DFT results

Calculations on BaWO₂F₄ (#13) with r2SCAN meta-GGA yield a volume per atom of 15.6 Å³ per atom.

Calculations on Ta₅Rh₄Pd (#123) with r2SCAN meta-GGA yield an enthalpy of formation of -0.46 eV atom⁻¹.

Calculations on CoPtGe₄ (#166) with r2SCAN meta-GGA yield an interband part of Im ε(ω) at a photon energy of 3 eV of 18 and an interband part of Im ε(ω) at a photon energy of 5 eV of 11.

Calculations on LaCuZn₂Ga (#44) with r2SCAN meta-GGA yield a mean La Bader volume of 22.5 Å³, a mean Cu Bader volume of 17.5 Å³, a mean Zn Bader volume of 17.7 Å³ and a mean Ga Bader volume of 19.1 Å³.

With r2SCAN+rVV10, we obtain for Nb₂PTe₂ (#166) an average interband dielectric loss factor ε″ over the 800–2500 nm band of 14.

Calculations on CrSbSe3 (Pnma) with r2SCAN+rVV10 yield a chromium 3d occupation number per atom of 4.7, a chromium 3d band centre (filled states only, valence band top at zero) of -2.09 eV, an antimony 5s occupation number per atom of 1.9, an antimony 5s band centre (filled states only, valence band top at zero) of -8.75 eV, an antimony 5p occupation number per atom of 2.5 and a selenium 4p occupation number per atom of 4.5.

Calculations on Ba₃Zn₄In₂ (#12) with r2SCAN meta-GGA yield an indium 5p occupation number per atom of 3.3 and a centroid of the occupied In 5p PDOS (E_F = 0) of -1.63 eV.

With r2SCAN meta-GGA, we obtain for TaV₅C₆ (#12) a volume per atom of 9.3 Å³ per atom.